- diamond-cubic tin (110) surface, hydrogen-terminated film, 7.1 Å thick: r2SCAN IP 4.8 eV
- SnSiO₄ (P4̄2₁m), neutral Sn monovacancy (V_Sn), 24-atom simulation cell, with respect to the elemental phases: PBEsol (remark: doubtful: the cell isn't fully relaxed) E_f 10.3 eV
- Hf2N2S (P-3m1), V substituting for Hf, 1 in 12: r2SCAN net spin magnetisation per cell 1.004 Bohr magnetons, maximum atom-resolved spin moment 1.048 Bohr magnetons
- PdNi3 (Pmmm): PBEsol (remark: without LO-TO splitting) top zone-centre optical mode 273 cm^-1
- delafossite PtCoO₂: r2SCAN density of states N(E) averaged over approximately EF ± 0.4 eV 0.176 states/eV per atom
- galena (lead(II) sulfide) (Fm3̄m), (001) surface plane, t_film = 12.1 Å: PBEsol E_vac − E_CBM 3.3 eV; vs measured: PbS (Fm-3m): electron affinity 4.6 eV (300 K)
- orthorhombic perovskite scandium aluminate (001) surface, t_film = 9.9 Å: HSE06 theoretical minimum direct energy gap 5.155 eV
- Nb₃N₅ (001) surface (Cmcm), t_film = 5.2 Å: PBE γ_surf 1.5 J m-2